DFT results

We ran WC on Mg substituting for Ru in RuAl2 in I4/mmm (1 in 9) (remark: doubtful: it includes the strain energy of another functional's geometry) and found that its substitution energy is 2.6 eV.